Computed values

An O atom (bonded to 2 In, 1 Ga and 1 Zn; to 2 In and 1 Zn without the defect; 3.58 Å from the defect) at interstitial H (charge +1; as a hydroxyl; nearest metals Zn at 2.4 Å, Zn at 2.4 Å, In at 2.7 Å, In at 2.7 Å and In at 2.7 Å) in low-density a-InGaZnO$_4$ (ρ = 5.24 g/cm³) was studied in DFT (r2SCAN) (remark: not checked against measurements; a learned potential made the glass; without the cell's charged background, about 0.2 eV higher per unit of positive charge; with the core hole its sign may differ), where its initial-state O 1s core-level binding energy shift relative to the O average in the defect-free film equals 0.30 eV and its O 1s BE shift (initial state only, same atom, defective minus pristine) equals 0.71 eV.